First-principles data

HSE06 hybrid DFT run on Mg3Zn2HgO6 [C2] (remark: doubtful: it includes the strain energy of another functional's geometry) finished: formation energy referenced to the P-4m2 phases of MgZnO2 and MgHgO2 = 4.025 meV atom⁻¹